orthorhombic RbB5O6(OH)4·2H2O(010) surface in Aea2, orthorhombic, top layer H, then H, from the bulk band edges | HSE | electron affinity: 0.28 eV
monoclinic Al2 Ca2 H1 Mn1 O13 Si3(001) surface in P21/m, monoclinic, top layer Ca (out of CaO), then 2 O, 2 O (out of O2H), SiO, Si, Mn, O, CaO, O, O, Si, 2 O, 2 Al, 2 O, Si, O, O, CaO, O, Mn, Si, SiO, O2H, 2 O, O, CaO and 2 Al, from the bulk band edges | HSE | electron affinity: 3.25 eV
CuScAs2O7 in C2, (001) surface, ending in half a plane of O over As, from the bulk band edges | HSE | electron affinity: 5.28 eV
MgMoN2 in P63/mmc, (0001) surface, ending in half a plane of Mg over N, from the bulk band edges | r²SCAN | electron affinity: 1.88 eV
double perovskite Ba2NiMoO6(100) surface in Fm-3m, cubic, top layer a half layer of Ba, then O, from the bulk band edges | HSE | electron affinity: 0.84 eV
tetragonal As1 Be1 Li1(101) surface in P4/nmm, tetragonal, top layer Li, then Be, from the bulk band edges | HSE | electron affinity: 2.05 eV
monoclinic Ge1 Mn1 Na2 O4(011) surface in Pc, monoclinic, top layer a half layer of Na, then Na and O, from the bulk band edges | r2SCAN+U | electron affinity: 1.74 eV
linnaeite (Co3S4), (311) surface plane, top layer S (out of 3 S), then Co, 3 S and S, from the bulk band edges | r²SCAN | electron affinity: 5.58 eV
rhombohedral Ba4 O6 Rh1(10-11) surface in R-3c, rhombohedral, top layer O, then 2 Ba, from the bulk band edges | r²SCAN | electron affinity: 2.00 eV
trigonal Bi1 Mg3 Sb1(0001) surface in P3m1, trigonal, top layer a half layer of Mg, then Sb, from the bulk band edges | r2SCAN+rVV10 | electron affinity: 3.29 eV
monoclinic B2 O4 Zn1(010) surface in C2/c, monoclinic, top layer 2 O, then Zn and 2 B, from the bulk band edges | HSE | electron affinity: 2.55 eV
hexagonal GdInO3(10-10) surface, top layer O, then GdInO, O and GdInO3, from the bulk band edges | r²SCAN | electron affinity: 3.01 eV
monoclinic RbVO2(SeO4)·3H2O(001) surface in P21, monoclinic, top layer O, then H, from the bulk band edges | HSE | electron affinity: 3.76 eV
La3Au3Bi4 in I-43d, (211) surface, ending in Au over Bi, from the bulk band edges | r2SCAN+rVV10 | electron affinity: 4.11 eV
monoclinic B2 S4 Sr1(001) surface in P21/c, monoclinic, top layer Sr, then BS, from the bulk band edges | r²SCAN | electron affinity: 2.38 eV
orthorhombic Fe2 Se2 Tl1(021) surface in Cmcm, orthorhombic, top layer a half layer of Fe, then Se, from the bulk band edges | r²SCAN | electron affinity: 3.43 eV